Calculations on one Ar atom in vitreous Y2Si2O7 (at one cell's bottleneck, in a ring of 4 Y, 2 Si and 6 O atoms, centred 1.83 Å from the nearest atom of the undisturbed glass, closest contact Ar to O 2.56 Å) with r2SCAN+rVV10 (remark: not checked against measurements; a learned potential made the glass; bonds of the glass change; one of the path's saddles is unconfirmed, so the barrier may be too low) yield a barrier to permeation (highest point of the easiest path through the glass, relative to the free gas) of 3.75 eV, a barrier to diffusion (highest point of the easiest path through the glass, relative to the lowest site) of 3.17 eV and a zero-point correction to the barrier to permeation of 0.03 eV. With r2SCAN+rVV10, we obtain for a neutral Be atom on Al's site in clean AlSb(110) surface (1.61 nm² cell) (remark: this method missed its lab check; may include the trapping of the dopant's carrier) a segregation energy from the sixth atomic layer to the top atomic layer (negative if favourable) of -0.16 eV, a segregation energy from the sixth atomic layer to the second atomic layer (negative if favourable) of 0.04 eV, a segregation energy from the sixth atomic layer to the third atomic layer (negative if favourable) of -0.01 eV and a segregation energy from the sixth atomic layer to the fourth atomic layer (negative if favourable) of -0.01 eV. With ωB97M-V//r2SCAN+rVV10, we obtain for the reaction La* + 3 F* + 2 Hacnac(g) → La vacancy + LaF(acnac)2(g) + 2 HF(g) (acnac = 4-iminopent-2-en-2-olate) at a top La atom (originally bonded to 9 F) on LaF3(0001) surface (1.33 nm² cell) (remark: r2SCAN+rVV10 missed its lab check on which materials etch) an overall reaction energy per atom removed of 6.50 eV. Calculations on an Ni atom inserted into amorphous SiOCN containing 11% H (charge +1, Fermi level at mid-gap, mean over cells' lowest sites) with HSE06 on r2SCAN geometries (remark: not checked against measurements; the glass is a bond-switching model) yield a solution energy (against a free Ni atom) of -1.92 eV. Calculations on the ligand transfer F* + HBr → Br* + HF, which hands Br to a top Al atom (originally bonded to 5 F) on five-coordinate site of α-AlF3(01-12) (1.92 nm² cell) with HSE06-D3(BJ)//r2SCAN+rVV10 (remark: not checked against measurements; the ligand ends on another atom) yield a reaction energy (from the separated reactants to the separated products) of 0.24 eV. Calculations on N2H4* dissociation to 2 NH2* on Rh(111) pre-covered with 11.9 F atoms/nm² (1.01 nm² cell) with harmonic transition-state theory on rev-vdW-DF2 (remark: this method missed its lab check on clean surfaces' barriers) yield a log10 of the forward rate constant in s⁻¹ (200 °C) of -8.3, a log10 of the forward rate constant in s⁻¹ (300 °C) of -4.5 and a log10 of the forward rate constant in s⁻¹ (400 °C) of -1.8. With r2SCAN+rVV10, we obtain for the reaction SiHCl2* → SiHCl* + Cl* (decomposition of an adsorbed fragment; the group's Cl moves to a surface Ge atom that is three or more bonds from its site, and its Si atom bonds to a surface Ge atom that is two bonds from its site) at the two atoms of one dimer (Ge-SiHCl2 and Ge-H) on otherwise clean Si(001)-(2×1) with all first-layer atoms being Ge (2.36 nm² cell) (remark: this method missed its lab check on barriers; the reference surface relaxed to a lower form) an activation barrier of 0.79 eV and a reverse barrier of 0.43 eV. Calculations on N on O's site next to interstitial Li in monoclinic HfO2 in P21/c (charge 0, on the O site with 4 Hf at 2.14 to 2.25 Å) with r²SCAN (remark: such values missed their lab check, which had only other elements; the frozen core may make Hf's shifts 10 to 20% too large) yield an initial-state Hf 4f binding-energy shift from the perfect crystal (one atom 2.0 Å from the defect's centre) of -0.30 eV, an initial-state Hf 4f binding-energy shift from the perfect crystal (one atom 2.3 Å from the defect's centre) of -0.17 eV, an initial-state Hf 4f binding-energy shift from the perfect crystal (one atom 2.6 Å from the defect's centre) of -0.28 eV, an initial-state Hf 4f binding-energy shift from the perfect crystal (one atom 3.2 Å from the defect's centre) of -0.21 eV and an initial-state Hf 4f binding-energy shift from the perfect crystal (one atom 3.5 Å from the defect's centre) of 0.11 eV. Calculations on the aqueous half-reaction [TeOF2(OH)3]⁻ + 2 H⁺ + 2 e⁻ ⇌ [TeF2(OH)3]⁻ + H2O with ωB97M-V/C-PCM//B3LYP-D4 with no outer waters (remark: the same calculation in ωB97M-V/SMD missed its lab check) yield a standard reduction potential vs SHE of 1.06 V. Calculations on the recoil ejection of Cu from the surface of clean Cu(111) + 4.6 F/nm² (kick along the outward normal to the Cu atom, which has 9 Cu-Cu and 1 Cu-F bonds to the surface and lies 1.45 Å below the highest atom, 0.66 nm² cell at 0 K) with r2SCAN molecular dynamics (remark: not checked against measurements; may be off, as the trajectory didn't conserve energy well) yield an outward kinetic energy left to the Cu once it has escaped (estimated after a recoil of 5.57 eV) of 0.09 eV. Calculations on a defect pair of a substitutional germanium dopant and a carbon interstitial in diamond cubic Si (net spin 0 μB at charge 0 and 1 μB at charge -1) with DD-r2SCAN (remark: such values missed their lab check) yield an emission width at 0 K (hole capture at charge -1) of 0.15 eV. With RPBE on rescaled rev-vdW-DF2 geometries, we obtain for N out-diffusion at the Ir(100) surface (1.7 N atoms/nm², from its most stable site up to 2.15 Å deep to that on the surface) (remark: not checked against measurements; the real surface reconstructs, unlike this one; not the effective barrier, as the route passes a lower minimum that would trap the atom) an energy of the saddle point relative to the starting site (without zero-point energy) of 0.21 eV.